Q: What does evGW@r²SCAN give for Ca$_2$Al$_2$Se$_5$ (P$\bar{3}$m1, no. 164)?
A: The theoretical smallest direct gap is 2.751 eV.

Task: estimate the DFT-HSE06 result for K3RbMgAs2 (R3m).
Answer: theoretical band gap 0.93 eV